* TlNiGaF6 (space group No. 149), neutral F vacancy (V_F), 27-atom host supercell, chemical potentials taken from the elemental phases: r2SCAN+rVV10 defect formation enthalpy ΔHf 5.3 eV
* Hf3ZnGa3 (space group No. 12), (001) facet, t_film = 12.3 Å: DFT-PBEsol surface energy per unit area 2.1 J/m^2
* Ti2Nb2C3N (space group No. 166): hybrid DFT (HSE06) D(E) averaged from about 0.2 eV below to about 0.2 eV above EF 0.275 states/eV per atom
* Zr4PtSi (space group No. 124), (101) facet, t_film = 6.2 Å: DFT-PBEsol surface energy per unit area 2.0 J/m^2